Computed values

| Crystal | Symmetry | Functional | g(E_F) [per eV per atom] |
|---|---|---|---|
| Mg2Pt2Al3 | C2/m, no. 12 | r2SCAN | 0.24 |